NaLaAuP (space group F-43m); MGGAC; hole effective mass (harmonic mean over directions) 0.459 mₑ
Li2PbSe3 (space group Imm2); SG4 (remark: doubtful); hole effective mass (harmonic mean over directions) 0.372 mₑ
Ba2CaZnO4 (space group Cmmm); r2SCAN+D4; hole effective mass (harmonic mean over directions) 1.185 mₑ
Cd2Ge2P3Sb (space group C2); r2SCAN+rVV10; hole effective mass (harmonic mean over directions) 0.133 mₑ
In2AlP2As (space group I-4m2); PBEsol; hole effective mass (harmonic mean over directions) 0.156 mₑ; arithmetic mean of the Voigt and Reuss shear moduli 33.33 GPa; E_VRH 86.17 GPa; C11 122.6 GPa; C12 32.59 GPa
SrBaO4 (space group C2/m); PBEsol; hole effective mass (harmonic mean over directions) 2.860 mₑ; arithmetic mean of the Voigt and Reuss shear moduli 41.16 GPa; E_VRH 105.5 GPa; Poisson's ratio ν_H in the Hill approximation 0.281; polycrystalline longitudinal sound velocity 5.005 km/s
CdHgZnS3 (space group Imm2); PBEsol; hole effective mass (harmonic mean over directions) 0.213 mₑ; arithmetic mean of the Voigt and Reuss shear moduli 20.84 GPa; E_VRH 56.57 GPa; Poisson's ratio ν_H in the Hill approximation 0.357; polycrystalline longitudinal sound velocity 4.049 km/s
Hf2Sn3S4Se6 (space group P3m1); rVV10; hole effective mass (harmonic mean over directions) 0.296 mₑ; arithmetic mean of the Voigt and Reuss shear moduli 19.93 GPa; E_VRH 50.39 GPa; C11 109.9 GPa; C12 27.74 GPa
Pt2P3N (space group P2_1); rSCAN (remark: doubtful); hole effective mass (harmonic mean over directions) 0.247 mₑ
BaSrCa2I8 (space group Immm); MGGAC; hole effective mass (harmonic mean over directions) 1.602 mₑ
AgAuI2 (space group P6_3/mmc); r2SCAN (remark: doubtful); hole effective mass (harmonic mean over directions) 0.862 mₑ
ZnGaAsO (space group Pca2_1); AK13; hole effective mass (harmonic mean over directions) 1.492 mₑ
Al3PAs2 (space group I-4m2); PBEsol+D3(BJ); hole effective mass (harmonic mean over directions) 0.276 mₑ; arithmetic mean of the Voigt and Reuss shear moduli 41.39 GPa; E_VRH 106.2 GPa; C11 145.8 GPa; C12 36.16 GPa
InAlO3 (space group R3m); PBEsol (remark: doubtful); hole effective mass (harmonic mean over directions) 1.458 mₑ
InSi2HS (space group P3m1); TASK (remark: doubtful); hole effective mass (harmonic mean over directions) 0.310 mₑ
Cs3TlCl4 (space group I4/mmm); TASK; hole effective mass (harmonic mean over directions) 1.145 mₑ